{"formula": "amorphous InGaZnO4 of low density (4.75 g/cm³)", "case": "Ga atom (neighbours O at 1.81, 1.81 and 1.89 Å; nearest metal Ga at 2.94 Å; 1.81 Å from the defect) with the most spin in its sphere at an O vacancy (charge +1; the missing O was bonded to 1 In and 2 Ga; nearest metals In at 1.8 Å, Ga at 1.8 Å, Ga at 2.8 Å, Ga at 3.2 Å and Zn at 3.6 Å)", "xc": "HSE06 on r²SCAN geometries", "remark": "not checked against measurements; a learned potential made the glass; this method's Ga and In couplings were 30 to 70% too small in two measured radicals; the isotropic part lacks core polarization; this form is never the stable one in HSE06", "isotropic ⁶⁹Ga hyperfine coupling [MHz]": 1229, "principal ⁶⁹Ga hyperfine value (smallest in size) [MHz]": 1167, "principal ⁶⁹Ga hyperfine value (middle in size) [MHz]": 1169, "principal ⁶⁹Ga hyperfine value (largest in size) [MHz]": 1353}
{"formula": "monoclinic HfO2", "case": "interstitial hydrogen atom complexed with aluminum incorporated on the hafnium sublattice, charge -2, C1 symmetry, local vibrational mode: the highest of 3", "xc": "r2SCAN", "harmonic wavenumber [cm-1]": 1408, "harmonic wavenumber (D in place of the defect's H) [cm-1]": 1014}
{"formula": "bare Ru(0001) slab", "case": "tricarbonyl(1,3-cyclohexadiene)ruthenium adsorbed on a full inhibitor layer of trimethoxy(propyl)silane (bound by Si(nPr)(OMe)3 → SiC6H15O3* + ½ H2; 1.9 per nm²), 1.57 nm² cell", "xc": "transition-state theory on rev-vdW-DF2//r²SCAN+rVV10", "remark": "not checked against measurements; it binds more strongly between the inhibitors; with estimated vibrations", "log10 of the rate constant of molecular desorption in s⁻¹ (150 °C)": 12.5}
{"formula": "H/Ge(001)-(2×1), H-covered everywhere but the reaction site", "case": "reaction GeH4(g) → GeH3* + H* (dissociative adsorption; GeH3 goes to the Ge atom and H to the Sn atom) at the two atoms of one dimer (bare Ge and bare Sn), 2.56 nm² cell", "xc": "HSE06-D3(BJ)//r²SCAN+rVV10", "remark": "not checked against measurements; other bonds change too; the product isn't quite the equation's", "reaction energy (from the separated reactants to the product) [eV]": -0.14}